| compound | system | theory | remark | C 1s binding energy (referenced to the vacuum level of the adsorbate-free surface, calibrated to one measured line) [eV] |
|---|---|---|---|---|
| silanol-terminated SiO₂ (α-cristobalite, (101) face) with 4.9 single ≡Si–OH sites per nm² | C atom (in a molecule with no bond to the surface; bonded to 3 F and C; one of 2 alike) of intact adsorbed hexafluoroacetylacetone (enol), surface coverage 0.61 nm⁻² | HSE06 ΔSCF on r2SCAN+rVV10 geometries | its lab check passed, but had no case like this | 299.07 |